{"compound": "rhombohedral sodium mercury fluoride (Na3HgF6)", "space_group": "No. 146", "system": "neutral interstitial Cu (Cu_i), supercell of 30 atoms", "method": "WC", "density of states within about 0.4 eV of the Fermi level [states/eV per atom]": 0.121, "spin polarisation near the Fermi level [%]": -13.91, "net spin moment of the cell [μB]": 1.999, "largest spin moment on one atom [μB]": 1.076}
{"compound": "PtCu", "space_group": "I41/amd", "method": "r²SCAN", "lattice constant a [Å]": 3.771, "lattice constant c [Å]": 7.644}
{"compound": "MoMnAs", "space_group": "F-43m", "system": "(110) surface, 11.9 Å film", "method": "DFT-LDA", "net magnetic moment [μB/atom]": 0.24}
{"compound": "orthorhombic strontium calcium mercury phosphide (SrCaHgP2)", "space_group": "No. 36", "method": "GGA-PBEsol", "formation energy [eV/atom]": -0.92}
{"compound": "trigonal vanadium platinum sulfide (VPt2S6)", "space_group": "No. 164", "system": "Cr-on-vanadium substitution (Cr_V), 1 in every 4 substituted", "method": "r2SCAN+rVV10", "substitution energy [eV]": 0.51}
{"compound": "w-BN", "space_group": "P63mc", "method": "ωB97X", "calculated widest gap near the Fermi level [eV]": 11.96, "calculated gap between filled and empty levels [eV]": 11.96, "experimental value": "BN (hexagonal, P63/mmc): band gap = 6.5 eV (approximate)"}
{"compound": "Zr3Ir2AuAl3", "space_group": "P-62m", "system": "(10-10) surface, 12.6 Å film", "method": "r²SCAN", "surface energy [J/m2]": 2.20}
{"compound": "monoclinic BrClHTl (010)", "space_group": "No. 8", "system": "15.0 Å thick", "method": "HSE", "calculated smallest direct gap [eV]": 4.425}
{"compound": "rhombohedral lanthanum bismuth oxide (La3BiO6)", "space_group": "No. 148", "system": "S-on-O substitution (S_O) (site 2 of 2), 1 in every 24 substituted", "method": "BEEF-vdW", "remark": "doubtful: it includes the strain energy of another functional's geometry", "substitution energy [eV]": 2.14}
{"compound": "Pt8PdAl2", "space_group": "C2/m", "method": "r²SCAN", "formation energy [eV/atom]": -0.51}
{"compound": "Ta2VO6", "space_group": "P42/mnm", "system": "Zr substituting for Ta, 1 in 8", "method": "GGA-PBEsol", "remark": "not the ground state", "net spin moment of the cell [μB]": 11, "largest spin moment on one atom [μB]": 1.871}
{"compound": "tetragonal cobalt aluminum germanide (Co2AlGe)", "space_group": "No. 123", "system": "neutral Al-on-Co antisite (Al_Co), 32-atom cell, μi = μi(pure element)", "method": "DFT-LDA", "remark": "doubtful: it includes the strain energy of another functional's geometry", "formation energy [eV]": 1.87}
{"compound": "monoclinic Mg3S5SeZn3 (010)", "space_group": "No. 8", "system": "5.9 Å thick", "method": "HSE12", "ionization energy [eV]": 6.78}
{"compound": "bcc Ag", "method": "DFT-LDA", "density of states within about 0.4 eV of the Fermi level [states/eV per atom]": 0.265, "elastic constant C11 [GPa]": 130.6, "elastic constant C12 [GPa]": 136.6, "elastic constant C44 [GPa]": 81.02}
{"compound": "KCuH2", "space_group": "I-42d", "system": "neutral Cu vacancy, 32-atom cell, from the pure elements", "method": "WC", "remark": "doubtful: it includes the strain energy of another functional's geometry", "formation energy [eV]": 1.28}
{"compound": "ZrPd5As", "space_group": "P4/mmm", "method": "MGGAC", "density of states within about 0.4 eV of the Fermi level [states/eV per atom]": 0.363}